DFT results

Q: What does rev-vdW-DF2 give for Al(N(CH3)2) adsorbed on Al-terminated Ni2Al3(10-11)?
A: The shortest Al_ads–Al_surf distance is 2.57 Å, the shortest interfacial N–Al bond, adsorbate N to surface Al is 2.02 Å, the r(Al–N) within the adsorbate is 2.01 Å and the r(C–N) within the adsorbate is 1.48 Å.